Simulation summary

Task: estimate the r2SCAN+rVV10 result for Mg-doped orthorhombic Pbcn HfO2 with 3.12% of cation sites doped and charge-compensating O vacancies on 1.56% of O sites (epitaxially strained to the (001) plane of the polar phase at -3% biaxial strain, in its own lowest-energy orientation, single Hf31MgO63 SQS).
Answer: effective coordination number of Mg 4.9, mean bond length of Mg 2.013 Å, effective coordination number of Hf 5.7, mean bond length of Hf 2.064 Å, effective coordination number of O 2.9 and mean bond length of O 2.063 Å

Task: estimate the r2SCAN+rVV10 result for polar orthorhombic (Pca21) ZrO2 with Mg on 3.12% of the cation sites and compensating vacancies on 1.56% of the O sites ((111) film at +1% biaxial strain, one quasi-random Zr31MgO63 cell).
Answer: effective coordination number of Mg 5.4, mean bond length of Mg 2.113 Å, effective coordination number of Zr 6.6, mean bond length of Zr 2.148 Å, effective coordination number of O 3.4 and mean bond length of O 2.147 Å

Q: What does r2SCAN+rVV10 give for SrTiO3 (perovskite, 8 f.u.) with 1 Mg-for-Ti and 2 Ta-for-Ti substitutions (lowest-energy configuration found, zero stress, space group P1) (remark: not checked against measurements; its symmetry isn't settled)?
A: The effective coordination number of Mg is 6, the largest displacement of Mg from its ideal site is 0.02 Å, the mean bond length of Ta is 1.973 Å, the shortest bond of Ta is 1.932 Å, the effective coordination number of Ta is 5.9 and the largest displacement of Ta from its ideal site is 0.02 Å.

Q: What does r2SCAN+rVV10 give for Hf0.5Zr0.5O2:Mg (Pca2₁, 3.12% cation-site substitution, 1.56% of O sites vacant for charge balance) ((111)-oriented film at -2% biaxial strain, single Zr16Hf15MgO63 special quasirandom structure)?
A: The effective coordination number of Mg is 5.5, the mean bond length of Mg is 2.081 Å, the effective coordination number of Hf is 6.7, the mean bond length of Hf is 2.114 Å, the effective coordination number of Zr is 6.7 and the mean bond length of Zr is 2.130 Å.